First-principles data

Compound  Symmetry  Case  Functional  Remark  Result
O3 adsorbed on fluorinated wurtzite ZnO(10-10), with 11.9 F per nm²  -  coverage 0.75 per nm², intact  r²SCAN+rVV10  the surface is metastable, as it has a lower form  net Bader charge on the adsorbate -0.11 e; vacuum level shift on adsorption -0.17 eV
clean (-111)-oriented slab of monoclinic HfO2  -  ligand transfer O* + NbCl5 → O-NbCl4* + Cl*, which hands Cl to a top Hf atom (originally bonded to 6 O), A = 1.31 nm² per surface cell  transition-state theory on HSE06-D3(BJ)//r²SCAN+rVV10  not checked against measurements; a higher saddle may lie on the way  log10 of the rate constant of crossing the barrier in s⁻¹ (from the adsorbed state, 150 °C) 8.1; log10 of the rate constant of crossing the barrier in s⁻¹ (from the adsorbed state, 250 °C) 8.9; log10 of the rate constant of crossing the barrier in s⁻¹ (from the adsorbed state, 350 °C) 9.5
NiCl2(10-14)  -  reaction Ni(tfac)2* → Ni vacancy + Ni(tfac)2(g) (tfac = trifluoroacetylacetonate) at a top Ni atom (originally bonded to 5 Cl), A = 1.44 nm² per surface cell  r²SCAN+rVV10  not checked against measurements; another spin state is close in energy  desorption energy of the etch product 2.30 eV
InGaZnO4 (amorphous, low density, 5.53 g/cm³)  -  In atom (bonded to 6 O at 2.05 to 2.42 Å), melt-quench model no. 8, without defects  r²SCAN with semicore states  such values missed their lab check, which had only other elements; a learned potential made the glass  quadrupole coupling C_Q of ¹¹⁵In -218 MHz
gas-phase reaction SiH3I → SiH3 + I  -  -  rev-vdW-DF2//PBE0-D3(BJ)  not checked against measurements  reaction enthalpy at 298 K 295.3 kJ/mol
bond scission of adsorbed BF2 that gives BF* and F* on molybdenum (111)  -  -  harmonic transition-state theory on RPBE//rev-vdW-DF2  -  log10 of the forward rate constant in s⁻¹ (200 °C) 8.1; log10 of the forward rate constant in s⁻¹ (300 °C) 8.9; log10 of the forward rate constant in s⁻¹ (400 °C) 9.6; log10 of the backward rate constant in s⁻¹ (300 °C, per site at unit coverages) 3.1
WSSe/MoSe2 heterobilayer with AbA BcB stacking (top layer S-W-Se from the bottom up)  -  stacking order: bottom → top, anions: uppercase, in-plane lattices: strained to match  LDA  not checked against measurements  computed band gap 1.0 eV
diamond cubic Si  Fd-3m  N on Si's site, charge +1  PBEsol  -  on-site force constant of N (in any direction) 9.2 eV/Å²
gas-phase electron–RuF2(CO)2 collision process yielding the RuF(CO)2⁺ fragment ion, a neutral F atom and 2 free electrons  -  -  CCSD(T)//ωB97X-D3(BJ)  not checked against measurements; a ground state's spin is unsure  thermochemical threshold energy at 0 K 12.52 eV
gas-phase dissociative electron attachment e⁻ + Te(tBu)F → Te(tBu)⁻ + F  -  -  ωB97M-V//ωB97X-D3(BJ)  not checked against measurements  thermochemical threshold energy at 0 K 1.84 eV
a-InZnO (In:Zn = 1:2)  -  Zn atom (neighbours O at 1.94, 1.95 and 1.96 Å; H at 1.78 Å; nearest metal Zn at 3.12 Å; 1.78 Å from the defect) at an O vacancy holding two H (charge 0; as two H on metals; the missing O was bonded to 4 In; nearest metals In at 2.3 Å, In at 2.6 Å, In at 2.6 Å, In at 2.8 Å and Zn at 3.0 Å)  r2SCAN  not checked against measurements; a learned potential made the glass; with the core hole its sign may differ  initial-state Zn 1s binding-energy shift (relative to its element's mean in the defect-free film) 0.41 eV; initial-state Zn 1s binding-energy shift (relative to the same atom without the defect) -0.34 eV
SiMe4 adsorbed on α-cristobalite SiO2(101) with 4.9 single silanols per nm²  -  associative (non-dissociative) adsorption at 0.61 nm⁻²  r²SCAN+rVV10  -  net Bader charge on the adsorbate 0.02 e; vacuum level shift on adsorption -0.12 eV
clean monoclinic ZrO2(-111) slab  -  surface Zr atom (bonded to 6 O, and to O of the adsorbate; 1.0 Å below the adsorbate-free surface's top heavy atom; one of 2 alike) beside intact adsorbed acetylacetone (enol), coverage = 0.75/nm2  PBEsol ΔSCF on r²SCAN+rVV10 geometries  its lab check passed, but had no case like this; at best metastable, as a reacted form is lower; less sure for a transition metal in a compound  core-level Zr 3d5/2 binding-energy shift (relative to the substrate's own line) 0.03 eV
acetylacetone (enol) adsorbed on TiN(111), with a full layer of NH in the places of the next N  -  coverage 1.08 per nm², intact  RPA@PBEsol//r²SCAN+rVV10  not checked against measurements; an idealized termination  adsorption energy (negative if bound) -0.45 eV
reactant complex of the gas-phase protolysis Ir(EtCp)(cod) + HCOOH → Ir(HCOO)(cod) + EtCpH  -  singlet; EtCpH: 1-ethylcyclopentadiene, cod: 1,5-cyclooctadiene  r²SCAN-D4//ωB97X-D3(BJ)  not checked against measurements  enthalpy at 298 K relative to the separated reactants -37.8 kJ/mol
4H-silicon carbide  -  pair made of C-site F and F at an interstitial site, 4H polytype, charge +2, on the C site with 4 Si at 1.89 Å, atom: Si with 1 F at 1.80 Å and 3 C at 1.82 to 1.85 Å, 1.8 Å from the defect  r2SCAN  -  Bader charge of Si (ground state) 2.80 e; change in the Bader charge of Si (from the perfect crystal) 0.06 e